Simulation summary

At the HSE06 level, Zr substituting for Sc (ZrSc) in cubic scandium sesquioxide (lattice site of multiplicity 8 and Wyckoff letter a, bonded to 6 O, bond lengths averaging 2.12 Å) shows a distance between Zr and its nearest neighbor O in the +1 charge state of 2.09 Å, a zirconium displacement from the lattice site in the +1 charge state of 0.00 Å, a distance between Zr and its nearest neighbor O in the 0 charge state of 2.12 Å, a zirconium displacement from the lattice site in the 0 charge state of 0.16 Å, a distance between Zr and its nearest neighbor O in the -1 charge state of 2.09 Å and a zirconium displacement from the lattice site in the -1 charge state of 0.28 Å.
At the DD-RSH-CAM level, Zr on Mg's site in MgO (Fm-3m) shows a distance between Zr and its nearest neighbor O in the +2 charge state of 2.08 Å, a zirconium displacement from the lattice site in the +2 charge state of 0.00 Å, a distance between Zr and its nearest neighbor O in the +1 charge state of 2.10 Å, a zirconium displacement from the lattice site in the +1 charge state of 0.00 Å, a distance between Zr and its nearest neighbor O in the 0 charge state of 2.21 Å and a zirconium displacement from the lattice site in the 0 charge state of 0.00 Å.
At the HSE06 level, Zr substituting for In (ZrIn) in IGZO (R3m, no. 160) shows a distance between Zr and its nearest neighbor O in the +1 charge state of 2.09 Å and a zirconium displacement from the lattice site in the +1 charge state of 0.23 Å.
At the DD-RSH-CAM level, Zr substituting for Ti (ZrTi) in cubic strontium titanium trioxide (Pm3̄m, no. 221) (remark: this charge state isn't settled) shows a distance between Zr and its nearest neighbor O in the +2 charge state of 1.94 Å, a zirconium displacement from the lattice site in the +2 charge state of 0.21 Å, a distance between Zr and its nearest neighbor O in the +1 charge state of 2.04 Å, a zirconium displacement from the lattice site in the +1 charge state of 0.03 Å, a distance between Zr and its nearest neighbor O in the 0 charge state of 2.04 Å and a zirconium displacement from the lattice site in the 0 charge state of 0.00 Å.